First-principles data

Within ωB97M-V//ωB97X-D3(BJ), gaseous SrO (name: strontium monoxide) is found to have a change in the cation's energy on relaxing from the neutral's geometry of -0.08 eV and a change in the anion's energy on relaxing from the neutral's geometry of -0.03 eV. gaseous SbF4 (name: antimony tetrafluoride) was studied in ωB97M-V//ωB97X-D3(BJ), where its change in the cation's energy on relaxing from the neutral's geometry equals -1.54 eV and its change in the anion's energy on relaxing from the neutral's geometry equals -0.97 eV. Within ωB97M-V//ωB97X-D3(BJ), gaseous Cr(CO)3 (name: tricarbonylchromium) (remark: a ground state's spin is unsure) is found to have a change in the cation's energy on relaxing from the neutral's geometry of -0.71 eV and a change in the anion's energy on relaxing from the neutral's geometry of -0.11 eV. Within ωB97M-V//ωB97X-D3(BJ), gaseous ClO2 (name: chlorine dioxide) is found to have a change in the cation's energy on relaxing from the neutral's geometry of -0.29 eV and a change in the anion's energy on relaxing from the neutral's geometry of -0.39 eV. gaseous SO2Br (name: bromodioxosulfur) was studied in ωB97M-V//ωB97X-D3(BJ), where its change in the cation's energy on relaxing from the neutral's geometry (the cation is rearranged) equals -1.14 eV and its change in the anion's energy on relaxing from the neutral's geometry equals -0.82 eV. gaseous BiI (name: bismuth monoiodide) was studied in ωB97M-V//ωB97X-D3(BJ), where its change in the cation's energy on relaxing from the neutral's geometry equals -0.03 eV. gaseous MoBr(CO)3 (name: bromotricarbonylmolybdenum) was studied in ωB97M-V//ωB97X-D3(BJ), where its change in the cation's energy on relaxing from the neutral's geometry equals -0.51 eV and its change in the anion's energy on relaxing from the neutral's geometry equals -0.37 eV. gaseous CoS (name: cobalt monosulfide) was studied in ωB97M-V//ωB97X-D3(BJ), where its change in the cation's energy on relaxing from the neutral's geometry equals -0.02 eV. gaseous SnCl3(NC4H8) (name: trichloro(pyrrolidino)tin) was studied in ωB97M-V//ωB97X-D3(BJ) (remark: the ion is at best metastable), where its change in the cation's energy on relaxing from the neutral's geometry equals -0.88 eV. gaseous ZrCp(OH)3 (name: (cyclopentadienyl)trihydroxozirconium) was studied in ωB97M-V//ωB97X-D3(BJ), where its change in the cation's energy on relaxing from the neutral's geometry equals -0.81 eV. Within ωB97M-V//ωB97X-D3(BJ), gaseous Ta(NEt)Cl3 (name: trichloro(ethylimido)tantalum) is found to have a change in the cation's energy on relaxing from the neutral's geometry of -0.50 eV and a change in the anion's energy on relaxing from the neutral's geometry of -0.47 eV. gaseous MoF5(SH) (name: pentafluoro(sulfanyl)molybdenum) was studied in ωB97M-V//ωB97X-D3(BJ), where its change in the cation's energy on relaxing from the neutral's geometry (the cation is rearranged) equals -1.39 eV and its change in the anion's energy on relaxing from the neutral's geometry equals -0.74 eV. gaseous SiH2MeCl (name: chloro(methyl)silane) was studied in ωB97M-V//ωB97X-D3(BJ), where its change in the cation's energy on relaxing from the neutral's geometry equals -0.63 eV. gaseous H2NO (name: aminoxyl radical) was studied in ωB97M-V//ωB97X-D3(BJ), where its change in the cation's energy on relaxing from the neutral's geometry equals -0.50 eV. Within ωB97M-V//ωB97X-D3(BJ), gaseous TeBr4 (name: tellurium tetrabromide) is found to have a change in the cation's energy on relaxing from the neutral's geometry of -0.33 eV and a change in the anion's energy on relaxing from the neutral's geometry of -1.43 eV. gaseous Rh(thd)(CO) (name: carbonyl(2,2,6,6-tetramethyl-3,5-heptanedionato)rhodium) was studied in ωB97M-V//ωB97X-D3(BJ), where its change in the cation's energy on relaxing from the neutral's geometry equals -0.23 eV and its change in the anion's energy on relaxing from the neutral's geometry equals -0.47 eV. gaseous Si(SiCl3)Cl (name: chloro(trichlorosilyl)silicon) was studied in ωB97M-V//ωB97X-D3(BJ), where its change in the cation's energy on relaxing from the neutral's geometry equals -0.47 eV and its change in the anion's energy on relaxing from the neutral's geometry equals -0.40 eV. gaseous InMe (name: methylindium) was studied in ωB97M-V//ωB97X-D3(BJ), where its change in the cation's energy on relaxing from the neutral's geometry equals -0.16 eV. gaseous AsI2 (name: arsenic diiodide) was studied in ωB97M-V//ωB97X-D3(BJ), where its change in the cation's energy on relaxing from the neutral's geometry equals -0.07 eV. Within ωB97M-V//ωB97X-D3(BJ), gaseous SiH2Me (name: dihydrido(methyl)silicon) is found to have a change in the cation's energy on relaxing from the neutral's geometry of -0.85 eV and a change in the anion's energy on relaxing from the neutral's geometry of -0.50 eV. gaseous Rh(C2H4)2 (name: bis(ethylene)rhodium) was studied in ωB97M-V//ωB97X-D3(BJ) (remark: a ground state's spin is unsure), where its change in the cation's energy on relaxing from the neutral's geometry equals -0.22 eV. Within ωB97M-V//ωB97X-D3(BJ), gaseous IrO4 (name: iridium tetroxide) is found to have a change in the cation's energy on relaxing from the neutral's geometry of -0.27 eV and a change in the anion's energy on relaxing from the neutral's geometry of -0.24 eV. Within ωB97M-V//ωB97X-D3(BJ), gaseous TaF(NH2) (name: amidofluorotantalum) (remark: a ground state's spin is unsure) is found to have a change in the cation's energy on relaxing from the neutral's geometry of -0.25 eV and a change in the anion's energy on relaxing from the neutral's geometry of -0.11 eV. gaseous Ru(Me-amd)2 (name: bis(N,N'-dimethylacetamidinato)ruthenium) was studied in ωB97M-V//ωB97X-D3(BJ) (remark: a ground state's spin is unsure), where its change in the cation's energy on relaxing from the neutral's geometry equals -0.18 eV.